formula, case, theory, remark, initial-state contribution to the O 1s binding energy shift from the average over O atoms in the defect-free film [eV], "O 1s binding energy shift in the initial-state approximation, relative to the same atom without the defect [eV]"
amorphous InGaZnO4, "O atom (bonded to 3 In and 1 Zn; 3.38 Å from the defect) at an O vacancy (charge 0; the missing O was bonded to 1 In, 2 Ga and 1 Zn; nearest metals Ga at 1.5 Å, Ga at 1.7 Å, Zn at 2.2 Å, In at 2.4 Å and Ga at 3.5 Å)", DFT-r2SCAN, not checked against measurements; a learned potential made the glass; with the core hole its sign may differ, 0.04, 0.11